DFT results

Sr2Sn3 (space group P4/mbm) was studied in r²SCAN, where its mean atomic volume equals 33 Å³/atom.

Within r²SCAN, FHoSe (space group Pnma) is found to have a heat of formation of -3.2 eV atom⁻¹.

Within r2SCAN+rVV10, AsBa2Cu2Sb (space group P-6m2) is found to have a density of states at the Fermi energy including spin-orbit interaction of 0.12 per eV per atom.

Within r2SCAN+rVV10 shifted to the HSE06 gap, Cl6IrRb (space group R-3m) is found to have a calculated onset energy in excess of the band gap Eg of 0.10 eV, a direct absorption onset at α = 10 μm⁻¹ of 1.27 eV, a 589 nm absorption coefficient due to k-conserving transitions of 40 per μm and an ideal solar cell efficiency η (thickness L = 0.5 μm, direct absorption) of 26.8 %.

Within r2SCAN shifted to the HSE06 gap, C3Mg2 (space group Pnnm) is found to have a RI (long-wavelength limit) of 2.35, an electronic dielectric constant of 5.51, a real refractive index (589 nm) of 2.50, a static electronic birefringence of 0.880, a 589 nm birefringence of 1.085 and a direct absorption onset at α = 1 μm⁻¹ of 3.57 eV.

Within r²SCAN, MnNiP (space group Pnma) is found to have an unsigned quadrupole coupling constant (QCC) of Ni of 6.95 MHz, a frequency of the uppermost Ni NQR line of 3.49 MHz, an electric field gradient Vzz at P of 1.53 ×10²¹ V/m² and an asymmetry parameter of the electric field gradient at P of 0.16.

CuGe (space group P6_3/mmc) was studied in r²SCAN, where its heat of formation equals 0.1 eV atom⁻¹.

EuNaO4Si (space group Pnma) was studied in HSE06, where its calculated band gap Eg equals 3.4 eV.

Ge3HfIr3Sc2 (space group Amm2) was studied in r²SCAN, where its maximum ρλ over the transport axes equals 49.9 ×10⁻¹⁶ Ω m².

C13H18O2 (space group P-1) was studied in r2SCAN+rVV10, where its conduction-band effective mass at 2° from the a axis equals 1.6 m0, its me* at 3° from c equals 4.2 m0 and its electron effective mass at 3° from the normal to the ac plane equals 26 m0.

RbPbCrCl6 (space group P312) was studied in r2SCAN+U+rVV10, where its electron effective mass in the ab plane equals 16 m0 and its me* along c equals 13 m0.

Within r²SCAN, La2MgAl2 (space group Cmmm) is found to have an unscreened plasma frequency of 3.02 eV, a √⟨v_F²⟩ of 2.95 ×10⁵ m/s, a λ × ρ0 of 17.5 ×10⁻¹⁶ Ω m², an ωp,min of 2.65 eV, a plasma frequency along the direction where it is highest of 3.46 eV and an electrical resistivity times electron mean free path (ρ·λ) for transport along the best axis of 13.4 ×10⁻¹⁶ Ω m².